Simulation summary

Q: What does rMS-RPBEl give for the (110) facet of tetragonal GaMg4Zn (space group P4/mmm, No. 123) (11.5 Å film) (remark: doubtful: it includes the strain energy of another functional's geometry)?
A: The specific surface energy is 0.73 J/m2.

Task: estimate the HISS result for the (110) facet of orthorhombic BaS3V (5.7 Å film) (remark: doubtful: it includes the strain energy of another functional's geometry).
Answer: specific surface energy 0.30 J/m2

Task: estimate the HSE06 hybrid DFT result for the (11-20) facet of hexagonal BiPSc2 (space group P63/mmc, No. 194) (3.8 Å film) (remark: doubtful: it includes the strain energy of another functional's geometry).
Answer: specific surface energy 0.79 J/m2

Task: estimate the r2SCAN meta-GGA result for the (11-20) facet of trigonal Cl6CsLiSn (space group P312, No. 149) (9.8 Å film).
Answer: specific surface energy 0.24 J/m2